Calculated properties

RbLu2F7 (space group Cmmm, #65) by PBE -> E_f -3.82 eV per atom
BaMg2N2 (space group P-3m1, #164) by PBE -> D_calc 4.43 g/cm³, E_hull (compound itself excluded from the hull) 77 meV/atom, E_coh 3.65 eV per atom
ZrSn(BO3)2 (space group R-3, #148) by HSE06 -> computed bandgap energy 4.59 eV
TmPtCu3In (space group R3m, #160) by r2SCAN (remark: 4f levels left out) -> computed bandgap energy 0.00 eV
BaEuAl4O8 (space group P-31m, #162) by r2SCAN -> cell volume per atom 13.6 A^3/atom
Cs2TlRuF6 (space group Fm-3m, #225) by r2SCAN -> E_f -2.41 eV per atom
LiAgAl2S4 (space group Pc, #7) by mBJ -> computed mBJ band gap indirectness (E_dir − Eg) 0.19 eV
U3Zr2Ir15 (space group P4/mmm) by r2SCAN -> magnetization M 0.00 μ_B/atom
Co3Ni2Cu (space group P-3m1, #164) by r2SCAN+rVV10 -> cell volume per atom 10.7 A^3/atom
Y(BH4)Br2 (space group I222), gap: G0W0, wavelength: 589, thickness: 500 by an independent-particle absorption spectrum (r2SCAN+rVV10, shifted to G0W0's gap) -> Vd 42.7
C4S6 (space group P-1) by HSE06 -> computed Eg^dir 1.64 eV
LaAgSn (space group P63mc, #186) by r2SCAN -> D_calc 7.55 g/cm³, E_hull (compound itself excluded from the hull) -62 meV/atom, E_coh 4.08 eV per atom, density of states at the Fermi energy 0.08 per eV per atom
La5OsAl3 (space group P63/mcm, #193) by PBE -> maximum on-site magnetic moment 0.10 μB, spontaneous magnetization 0.02 T, Fermi-level spin polarization magnitude 0.0 %, ferromagnetic stabilization energy relative to the lowest competing magnetic order 3 meV per magnetic atom
Cr4ReB5 (space group Cmcm, #63) by PBE -> D_calc 8.53 g/cm³, E_hull (compound itself excluded from the hull) 45 meV/atom, E_coh 6.01 eV per atom, density of states at the Fermi energy 0.66 per eV per atom
K2NiCoCl6 (space group P-3m1, #164) by r2SCAN+U+rVV10 -> maximum on-site magnetic moment 2.65 μB, spontaneous magnetization 0.00 T, ferromagnetic stabilization energy relative to the lowest competing magnetic order -2 meV per magnetic atom
Sr2AsBr (space group R-3m, #166) by PBE -> magnetization M 0.00 μ_B/atom
KLi3Eu2P3 (space group P-6m2) by r2SCAN -> magnetization M 0.00 μ_B/atom
Al3V(OH)12 (space group P1, #1) by r2SCAN+rVV10 -> D_calc 2.93 g/cm³, E_hull (compound itself excluded from the hull) 31 meV/atom, E_coh 4.63 eV per atom
Sc5Pb3C (space group P63/mcm) by PBE -> magnetization M 0.00 μ_B/atom
Ca3Y4Te9 (space group R-3m, #166) by r2SCAN -> magnetization M 0.00 μ_B/atom
RhIn6 (space group Pmn21, #31) by r2SCAN -> cell volume per atom 24.2 A^3/atom
HfTaGe (space group P4/nmm, #129) by r2SCAN -> E_f -0.62 eV per atom
K4NiO4 (space group P-1, #2) by HSE06 -> HSE06 band gap 2.01 eV
KPdF6 (space group R-3, #148) by r2SCAN -> magnetization M 0.12 μ_B/atom
PbHgO3 (space group R3c, #161) by r2SCAN -> magnetization M 0.00 μ_B/atom
Cu5Ni2O7 (space group C2/m, #12) by r2SCAN -> magnetization M 0.00 μ_B/atom
Ga3Al2As5 (space group Cm) by HSE06 -> computed Eg^dir 1.92 eV [experimental value: Al0.40Ga0.60As (alloy, F-43m): band gap 1.92 eV (film, 296 K, band-edge photoluminescence peak energy, composition by AES)]
CsLiWO4 (space group I-4) by PBE -> D_calc 4.27 g/cm³, E_hull (compound itself excluded from the hull) -53 meV/atom, E_coh 5.61 eV per atom
RbGaS2 (space group C2/c, #15) by r2SCAN+rVV10 -> cell volume per atom 27.8 A^3/atom
LiLuZnWO6 (space group R3) by HSE06 -> computed Eg^dir 4.75 eV, D_calc 7.62 g/cm³
Gd2Ge2WSiO12 (space group C2, #5) by PBE+U -> D_calc 6.63 g/cm³
LuTiGe (space group I4/mmm, #139) by r2SCAN -> cell volume per atom 20.0 A^3/atom